DFT results

| crystal | system | method | remark | transition-state energy of an earlier step on adsorption (relative to the separated reactants) [eV] |
|---|---|---|---|---|
| amorphous Al2O3 surface with an OH density of 7.2 nm⁻² | reaction O-H* + SiH2Cl2 → O-SiH2Cl* + HCl, simulation cell cross-section 1.11 nm² | HSE06-D3(BJ)//r²SCAN+rVV10 | r2SCAN+rVV10 missed its lab check on barriers; a lower path may exist; an adduct forms first, over the path's highest saddle; one patch of a glass that a learned potential made; the saddle covers only part of the step; the slab has a lower form | -0.50 |